Simulation summary

Formula	Space group	Functional	Electronic density of states near the Fermi level (within about 0.2 eV) [states/eV per atom]	Average Fermi velocity [10⁵ m/s]
Ca2AuAg	Fm-3m, cubic	HSE	0.674	6.863